First-principles data

Compound & Theory & Remark & Result \\
\hline
the reaction Ti(CH3CH(CH3)O)3* → Ti(CH3CH(CH3)O)2* + CH3CH(CH3)O* on Si/Ti-terminated C54-TiSi2(131) (axes a < b < c) & optB88-vdW//rev-vdW-DF2 & the same calculation in rev-vdW-DF2 missed its lab check; the barrier may be too low, as DFT didn't follow the whole path & activation barrier from the adsorbed reactant 1.35 eV \\
the reaction W((CH3)3CN)2(N(CH3)2)2* → W((CH3)3CN)(N(CH3)2)2* + (CH3)3CN* on Si-terminated tetragonal WSi2(112) & rev-vdW-DF2 & this method missed its lab check & activation barrier from the adsorbed reactant 2.02 eV; energy of the transition state relative to the gas-phase reactant -1.09 eV \\